Calculated properties

1. AuPtNi2 [P4/mmm]: DFT-r2SCAN interband imaginary permittivity ε″ at 3 eV 12, interband imaginary permittivity ε″ at 5 eV 5.3
2. La3Cu2In7 [Cmmm]: DFT-r2SCAN interband imaginary permittivity ε″ at 3 eV 11, interband imaginary permittivity ε″ at 5 eV 8.9
3. Cu2GeSiAs4 [I-4]: DFT-r2SCAN interband imaginary permittivity ε″ at 3 eV 8.6, interband imaginary permittivity ε″ at 5 eV 10
4. GaPdCoMn [F-43m]: DFT-r2SCAN interband imaginary permittivity ε″ at 0.5 eV 15, interband imaginary permittivity ε″ at 0.75 eV 2.7, interband imaginary permittivity ε″ at 1 eV 2.6, interband imaginary permittivity ε″ at 1.25 eV 6.2, interband imaginary permittivity ε″ at 1.5 eV 12, interband imaginary permittivity ε″ at 2 eV 23
5. Fe2Sc3B2N3 [I4/mmm]: DFT-r2SCAN interband imaginary permittivity ε″ at 0.5 eV 6.5, interband imaginary permittivity ε″ at 0.75 eV 33, interband imaginary permittivity ε″ at 1 eV 15, interband imaginary permittivity ε″ at 1.25 eV 8.6, interband imaginary permittivity ε″ at 1.5 eV 7.2, interband imaginary permittivity ε″ at 2 eV 10
6. IrNi2Co2 [C2/m]: DFT-r2SCAN interband imaginary permittivity ε″ at 0.5 eV 121, interband imaginary permittivity ε″ at 0.75 eV 73, interband imaginary permittivity ε″ at 1 eV 55, interband imaginary permittivity ε″ at 1.25 eV 46, interband imaginary permittivity ε″ at 1.5 eV 35, interband imaginary permittivity ε″ at 2 eV 27
7. RuSc3Si3 [C2/m]: DFT-r2SCAN interband imaginary permittivity ε″ at 0.5 eV 56, interband imaginary permittivity ε″ at 0.75 eV 44, interband imaginary permittivity ε″ at 1 eV 28, interband imaginary permittivity ε″ at 1.25 eV 23, interband imaginary permittivity ε″ at 1.5 eV 15, interband imaginary permittivity ε″ at 2 eV 14
8. Y8AsTe3S3 [R-3m]: r2SCAN+rVV10 interband imaginary permittivity ε″ at 3 eV 4.8, interband imaginary permittivity ε″ at 5 eV 6.6